Simulation summary

Formula  Case  Theory  Remark  Energy of the passivation reaction with O2 and N2 molecules as atom reservoirs, Fermi level at the mid-gap of GaN, exothermic < 0 [eV]
•N≡Ga3 dangling bond with the N replaced by O, near the interface of HfO2 on GaN(0001)  1.3 Å from the HfO2/N-face GaN(000-1) interface (interface 2), on the GaN side  DFT (r2SCAN)  one site in one model; not checked against measurements  -3.76